Computed values

According to DFT (r2SCAN), EuNiIr (space group Cmcm) has a maximum local moment m<sub>max</sub> of 6.72 μ_B, a magnetization of 1.43 T and an unsigned degree of spin polarisation at E<sub>F</sub> of 76 %. According to DFT (r2SCAN), BiB2AsO6 (space group P1) has a magnetic moment per atom of 0.00 μ_B/atom.